Computed values

crystal	symmetry	case	theory	remark	result
In3Ga5P8	P3m1, No. 156	-	GGA-PBEsol	-	cell volume per atom 22.0 Å³ per atom
SrCaRhGa	R3m, No. 160	-	SevenNet-l3i5 (machine-learned potential)	-	formation energy from the elements -0.59 eV/atom
Cd2SeTe	Pmm2	-	GGA-PBEsol	-	lowest optical-branch frequency at the BZ center (negative for an imaginary mode) 26.27 1/cm; average κ_L at room temperature 3.607 W m-1 K-1; orientation-averaged phonon thermal conductivity at room temperature for isotopically pure material 3.649 W m-1 K-1
CsK3AuCl3	Pm-3m	+3% biaxial strain in the (111) plane	r2SCAN meta-GGA	-	strain-induced change in total energy 3.681 meV atom⁻¹; avg. in-plane stress (+ = tension) 0.527 GPa
Sc3AlN	Pm-3m, No. 221	-	WC	-	average DOS within approximately ±0.4 eV of the Fermi level 0.455 states/eV per atom
Ga4CN2O	I-42m, No. 121	on the lattice of Al4CN2O	HSE12s	-	computed smallest valence-to-conduction band gap at the same k-point 3.668 eV
TiAu2	I4/mmm, No. 139	-	PET-OMat-S (machine-learned potential)	without LO-TO splitting	highest optical phonon frequency at Γ 205 1/cm
Rb2MnI4	I4/mmm	-	HSE06 hybrid DFT	-	computed bandgap energy 3.63 eV